Simulation summary

Ge(100)-(2×1):H (one H on each dimer atom) with 4.7 H per nm² replaced by Br, removal of one surface atom as GeBr(g), cell area 1.28 nm² by HSE06//r2SCAN+rVV10 (remark: not checked against measurements; an upper bound) → energy required for removal at the least strongly held site found, any ligands being taken from the surface 4.48 eV
Si(111)-(2×2) adatom/rest-atom model + 5.9 HCl/nm² (adsorbed on the bare surface), removal of one surface atom as SiCl2(g), cell area 1.53 nm² by RPBE//r2SCAN+rVV10 (remark: not checked against measurements; a rebuilt layer, which a real surface needn't reach; an upper bound) → energy required for removal at the least strongly held site found, any ligands being taken from the surface 1.00 eV
4H-SiC(000-1) with one H on each top C atom, after adsorbing 6.1 H per nm², removal of one surface atom as SiH4(g), cell area 0.98 nm² by RPBE//r2SCAN+rVV10 (remark: not checked against measurements; a rebuilt layer, which a real surface needn't reach; an upper bound; on the hexagonally stacked one of this polytype's two terraces) → energy required for removal at the least strongly held site found, any ligands being taken from the surface 3.33 eV
diamond(111), with one H on each top C atom, after replacing 9.1 H per nm² by Cl, removal of one surface atom as CCl2(g), cell area 0.88 nm² by RPBE//r2SCAN+rVV10 (remark: not checked against measurements; an upper bound) → energy required for removal at the least strongly held site found, any ligands being taken from the surface 5.16 eV